Simulation summary

HISS run on ScRhSnAl4 [P4/mmm] finished: density of states within about 0.2 eV of the Fermi level = 0.233 states/eV per atom